[r²SCAN+rVV10] lone Zr ad-atom on Al(111): d_min(adatom–Al) at the saddle point of the lowest-energy hopping path = 2.57 Å, z_TS − z_top(clean) for the lowest-barrier hop = 1.90 Å, Hirshfeld spin moment (absolute value) of the diffusing adatom at the top of the lowest hopping barrier = 0.87 μ_B
[rev-vdW-DF2] single platinum adatom on a bare RuAl(110) surface: nearest-neighbour distance to Al at the preferred adsorption site = 2.40 Å, adatom height at the lowest-energy site, relative to the outermost atom of the clean surface = 1.75 Å, q_Bader at the most stable adsorption site = -1.08 e, abs(μ_spin) on the adatom (Hirshfeld, lowest site) = 0.00 μ_B